DFT results

crystal	symmetry	functional	density of C p states at the Fermi level [per eV per atom of any kind]
rock-salt tantalum carbide	-	r2SCAN	0.070
B2 C2 Y1	P4/mbm	r2SCAN	0.026
B2 C2 La1	P4/mbm	r2SCAN	0.020